Calculated properties

[r2SCAN meta-GGA] tetragonal Mn6Mg2CN (space group P4/mmm): bulk modulus K = 101 GPa
[r2SCAN+rVV10] CuIn3P2Se2 (space group P-4m2): mean atomic volume = 24.9 Å³/atom
[r2SCAN meta-GGA] orthorhombic GaNi5Fe2 (space group Fmmm), (0 0 1) surface: specific surface energy = 2.21 J m-2
[r2SCAN meta-GGA] orthorhombic Ni4Sc3Ge4 (space group Immm), (0 1 3) surface, spin-restricted: work function = 3.21 eV
[G0W0@r2SCAN, with spin-orbit coupling where it matters, at 300 K] Ca2Ge (space group Pnma), start: r²SCAN, carriers: holes: valence-band density of states mass from G₀W₀ = 0.77 m_e
[r2SCAN+U with independent particles and HSE06's gap, at long wavelengths] VFeO4-II, gap: HSE06, wavelength: 193, thickness: 500: n(0) (IPA) = 2.22, long-wavelength birefringence in the independent-particle approximation = 0.078
[HSEsol] orthorhombic HgMgSe2 (space group Pmn21): mean atomic volume = 27.1 Å³/atom
[r2SCAN meta-GGA] Ba2Mg3F10 (space group C2/m): bulk modulus K = 77 GPa
[HSE06 hybrid DFT] K2SnS3 (space group P-1): computed bandgap = 3.37 eV
[r2SCAN+U] tetragonal Ni4LiO5 (space group I4/m): bulk modulus K = 186 GPa
[r2SCAN+U] V2SiO4 (space group Fd-3m): crystallographic density D_x = 4.61 g cm⁻³, decomposition energy ΔE_d (compound minus competing phases) = -43 meV per atom
[r2SCAN meta-GGA] monoclinic Ba2PdAs2O8 (space group C2/m): E_f = -2.01 eV atom⁻¹